Simulation summary

transition-state theory on r2SCAN+rVV10 predicts that the reaction Si-H* + HfI4 → Si-I* + HfHI3 on H/Si(100)-(2×1) at one H per dimer atom (1.18 nm² surface unit cell, gas-phase pressure of 10 Pa) (remark: not checked against measurements) has an Arrhenius activation energy for desorption of the gaseous product at 250 °C of 0.77 eV, a log10 of the frequency factor for desorption of the gaseous product in s⁻¹ at 250 °C of 18.2 and a log10(k_des/s⁻¹) of the gaseous product at 250 °C of 10.8.